Calculated properties

1. Al₂BaGe₂La [P-3m1], Ga substituting for Al, substituted fraction x = 1/8: DFT-LDA near-Fermi-level density of states (DOS, window half-width ≈ 0.4 eV) 0.458 states/eV per atom
2. TiCoNiZn [I-4m2]: PET-OMat-S (machine-learned potential) Voigt–Reuss–Hill shear modulus 56.49 GPa, polycrystalline Young's modulus (Hill) 152.3 GPa, elastic stiffness c11 220.5 GPa, elastic stiffness c12 118.8 GPa, elastic stiffness c13 159.8 GPa, elastic stiffness c33 189.3 GPa